First-principles data

interstitial fluorine atom at the interface of In0.5Al0.5As grown on (001)-oriented InP, 1.43×10¹⁴ atoms/cm²; HSE06; energy relative to the main interface site (as an interstitial, in the interior of InP): 0.72 eV; energy relative to the main interface site (as an interstitial, in the interface): 0.00 eV; energy relative to the main interface site (as an interstitial, in the interior of In0.5Al0.5As): -0.01 eV
CdMo electrode on a-ZrO2; r2SCAN with HSE06 band edges (remark: a learned potential made the glass; doubtful); hole barrier: 4.066 eV
crystalline Ti3ScC4 electrode on a-ZrO2, interfacial oxygen 2 nm⁻²; r2SCAN (remark: a learned potential made the glass); work function of the parted electrode: 4.485 eV; unrelaxed work of separation: 4.437 J/m²
WN/GaN (0001) Schottky junction; r2SCAN; interface energy: -0.55 J/m²
substitutional In on the Ga site at the NiAl(001)/GaAs(001) interface, 1.56×10¹⁴ atoms/cm²; HSE06 (remark: an idealized interface; the same calculation in r2SCAN failed its lab check on Si and Ge); energy relative to the main interface site (in place of Ga, in the interior of GaAs): 0.08 eV; energy relative to the main interface site (in place of Ga, in the fourth atomic layer of GaAs): 0.07 eV; energy relative to the main interface site (in place of Ga, in the second atomic layer of GaAs): 0.00 eV
Sn in place of Si at the interface of Ti5Si3(10-11) on Si(001), 1.69×10¹⁴ per cm²; r2SCAN (remark: another sort of site lies lower; an idealized interface; this method failed its lab check); shift of the electron barrier (doped less clean): -0.01 eV
RhIn/AlN (0001) Schottky junction; r2SCAN; interface energy: 2.02 J/m²
cubic ZnSe (110) on a tetragonal AlInP2 (100) [zincblende (110)] substrate; HSE06 (remark: not checked against measurements); valence offset (film less substrate): -0.42 eV; conduction offset (film less substrate): -0.26 eV